First-principles data

1. orthorhombic Al₆Mn: HISS calculated band gap 0.00 eV [measured: band gap 0 eV (metallic, no gap)]